DFT results

transition-state theory on HSE06-D3(BJ)//r2SCAN+rVV10 gives the etch step (*Si)GeH(OH)2 + H2O(g) → *SiH + GeH(OH)3(g) (H2O breaking the last Ge-Si back bond) on Si(111) with a full layer of H, one on each top Si atom (1.15 nm² cell) (remark: r2SCAN+rVV10 missed its lab check on barriers) a log10 of the reaction rate per free site (s⁻¹) from the gas at 1 Torr and 25 °C of -21.8, a log10 of the reaction rate per free site (s⁻¹) from the gas at 1 Torr and 250 °C of -11.6, a log10 of the reaction rate per free site (s⁻¹) from the gas at 1 Torr and 600 °C of -6.1, a lg(k/s⁻¹) at 25 °C, reactant already adsorbed of -16.6, a lg(k/s⁻¹) at 250 °C, reactant already adsorbed of -4.2 and a lg(k/s⁻¹) at 600 °C, reactant already adsorbed of 2.3.
transition-state theory on HSE06-D3(BJ)//r2SCAN+rVV10 with a ωB97M-V cluster correction gives the reaction O-MoCl4* + H2O → O-MoCl3(OH)* + HCl (co-reactant's ligand exchange; following O-H* + MoCl5 → O-MoCl4* + HCl; the grafted Mo is bonded to one O of the surface) on α-cristobalite SiO₂(101) with single silanols (one OH per surface Si) at 4.9 per nm² (1.63 nm² cell) (remark: r2SCAN+rVV10 missed its lab check on barriers; a lower path may exist; the products lie above the transition state) a log10 of the reaction rate per free site in s⁻¹ from the gas at 1 Torr and 200 °C of 0.8, a log10 of the reaction rate per free site in s⁻¹ from the gas at 1 Torr and 300 °C of 0.8, a log10 of the reaction rate per free site in s⁻¹ from the gas at 1 Torr and 400 °C of 0.8, a common logarithm of the rate constant in s⁻¹ for the adsorbed reactant to cross the barrier at 100 °C of -0.2, a common logarithm of the rate constant in s⁻¹ for the adsorbed reactant to cross the barrier at 200 °C of 2.4 and a common logarithm of the rate constant in s⁻¹ for the adsorbed reactant to cross the barrier at 300 °C of 4.2.